Calculations on In2Al2PAs3 (C2/m, monoclinic) ((001) in-plane biaxial strain of +3.6%) with r²SCAN yield a volume of 21 Å³/atom. Calculations on La2Ba2AsP (Imma, orthorhombic) with HSE03 yield a near-Fermi-level density of states (DOS, window half-width ≈ 0.4 eV) of 0.787 states/eV per atom. With LDA, we obtain for KAl2NbO6 (R3) a calculated band gap Eg of 3.0 eV. Calculations on Al3Co2Cu (P4/mmm, tetragonal) (with the lattice vectors of AgCo2Al3) with HSE06 yield a calculated band gap Eg of 0.0 eV. Calculations on stannite ZnCu2GeTe4 (uniaxially strained by +1.5% along [100]) with r²SCAN (remark: without LO-TO splitting) yield a top zone-centre optical mode of 221 1/cm. Calculations on Zr4GeC2P (P-6m2, hexagonal) with LAK yield a formation energy of -1.0 eV atom⁻¹. With r²SCAN, we obtain for AlB2PAs2 (Imm2, orthorhombic) (uniaxial [010] strain of +2%, laterally clamped) a strain energy per atom of 4.872 meV per atom and a uniaxial stress (tension positive) of 4.925 GPa. With MGGAC, we obtain for Cd2MgSe3 (Cmc21, orthorhombic) ((001) in-plane biaxial strain of +1%) a calculated band gap Eg of 2.5 eV. Calculations on NaAu (Fm-3m) with PBEsol+D3(BJ)+SOC yield a calculated band gap Eg of 0.9 eV. Calculations on MoPt3 (Pmmn) (-0.8% biaxial strain in the (100) plane) with MEAM (force field) yield a strain energy per atom of 2.264 meV per atom and an average in-plane stress (tensile positive) of -3.183 GPa. With r²SCAN+rVV10, we obtain for PdTa (P4/nmm, tetragonal) ((001) in-plane biaxial strain of +3%) a volume of 17 Å³/atom. With HSE06, we obtain for Ag2ZnSnTe4 (I-4) a calculated band gap Eg of 0.9 eV. With PBEsol, we obtain for Cs2KRhCl6 (Fm-3m) a low-frequency dielectric constant of 8. Calculations on Al2CaTe4 (I422, tetragonal) with PBEsol+D3(BJ) (remark: without LO-TO splitting) yield a top zone-centre optical mode of 352 1/cm. With r²SCAN+SOC, we obtain for IrAlLi2O4 (P2/m, monoclinic) ((100) in-plane biaxial strain of +2%, no out-of-plane cell relaxation) a strain energy per atom of 9.849 meV per atom and an average in-plane stress (tensile positive) of 8.473 GPa. Calculations on Sn5GeSi3C3 (Cm, monoclinic) with r²SCAN yield a crystal density of 5.296 g/cm³, an average nearest-neighbor distance ⟨dNN⟩ of 2.228 Å, a cell parameter a of 6.672 Å, a length of lattice vector b of 11.55 Å, a cell parameter along the c axis of 6.770 Å and an angle β between the conventional lattice vectors a and c of 109.1 degrees. With r²SCAN, we obtain for Rb2SiGeH6 (Pm) a low-frequency dielectric constant of 6. Calculations on platinum digermanide (Fm-3m, cubic) with HSE06 yield a formation energy of -0.4 eV atom⁻¹. With PET-OMat-S (machine-learned potential), we obtain for AlNi2Mo (P4/mmm, tetragonal) (under +3% shear between [110] and [001]) a strain energy per atom of 5.050 meV per atom and a shear stress σs of 4.282 GPa. Calculations on GaAuYMg (F-43m, cubic) with PBEsol yield a volume of 20 Å³/atom. With rSCAN, we obtain for TiSiC2 (R3m, rhombohedral) (uniaxially strained by +1% along [0001]) a volume of 12 Å³/atom. Calculations on GaIr2Zn (Fm-3m, cubic) (with the lattice vectors of ZnCo2Ga) with AM05 yield a near-Fermi-level density of states (DOS, window half-width ≈ 0.2 eV) of 0.186 states/eV per atom and an average Fermi velocity of 11.70 10⁵ m/s. With HSE06, we obtain for TaLaCaSrO6 (Cm, monoclinic) a calculated band gap Eg of 5.1 eV. Calculations on calcium dicarbide (P42/mnm, tetragonal) with B1WC yield a calculated band gap Eg of 3.1 eV.